First-principles data

GaAs(110) with coadsorbed OH and H, one on each first-layer Ga and As atom, respectively, W atom (in F5W; bonded to 5 F, and to O of the surface) of the adsorbed product of the step O-H* + WF6 → O-WF5* + HF, coverage 0.74 × 10¹⁴ cm⁻² by r2SCAN ΔSCF on r2SCAN+rVV10 geometries (remark: not checked against measurements; the surface is metastable, as it has a lower form; the product may have lower forms; less sure, as electrons probably drifted into a level that the hole pulls down; less sure for a transition metal in a compound) => E<sub>B</sub>(W 4f7/2) − E<sub>B</sub>(W 4f7/2 of W bonded to 6 F in gas-phase WF<sub>6</sub>) -4.76 eV, final-state term of ΔBE(W 4f7/2) vs. gas-phase WF<sub>6</sub> (reference W bonded to 6 F) -3.02 eV
bare AlN(10-10), W atom (in C10H24N3W; bonded to 3 N, and to 3 N and Al of the surface) of reacted W(NtBu)2(NMe2)2 (split into C10H24N3W (on Al and N) and C2H6N (on Al)), coverage 0.59 per nm² by r2SCAN ΔSCF on r2SCAN+rVV10 geometries (remark: not checked against measurements; other products may be lower; less sure, as electrons probably drifted into a level that the hole pulls down; less sure for a transition metal in a compound) => core-level W 4f7/2 binding-energy shift (relative to W bonded to 4 N in gaseous W(NtBu)2(NMe2)2) 0.84 eV, final-state (screening) part of the W 4f7/2 shift (relative to W bonded to 4 N in gaseous W(NtBu)2(NMe2)2) -1.26 eV
clean (110) surface of molybdenum, W atom (in Cl3OW; bonded to O and 3 Cl, and to 2 Mo of the surface) of reacted WOCl4 (split into Cl3OW (on Mo) and Cl (on Mo)), coverage 0.89 × 10¹⁴ cm⁻² by r2SCAN ΔSCF on r2SCAN+rVV10 geometries (remark: not checked against measurements; other products may be lower; less sure for a transition metal in a compound) => vacuum-referenced W 4f7/2 BE shift (WF of the adsorbate-free surface added) from W coordinated to O and 4 Cl in WOCl<sub>4</sub> vapor -6.20 eV, initial-state part of the W 4f7/2 shift (relative to W bonded to O and 4 Cl in gaseous WOCl4, after adding the adsorbate-free surface's work function) -2.79 eV, final-state (screening) part of the W 4f7/2 shift (relative to W bonded to O and 4 Cl in gaseous WOCl4, after adding the adsorbate-free surface's work function) -3.41 eV
clean TiN(100) surface, W atom (in C10H24N3W; bonded to 3 N, and to N of the surface) of the adsorbed product of the step W(NtBu)2(NMe2)2 → W(NtBu)2(NMe2)* + NMe2*, coverage 0.86 × 10¹⁴ cm⁻² by PBEsol ΔSCF on r2SCAN+rVV10 geometries (remark: not checked against measurements; the product may have lower forms; less sure for a transition metal in a compound) => core-level W 4f7/2 binding-energy shift (relative to W bonded to 4 N in gaseous W(NtBu)2(NMe2)2, after adding the adsorbate-free surface's work function) -2.57 eV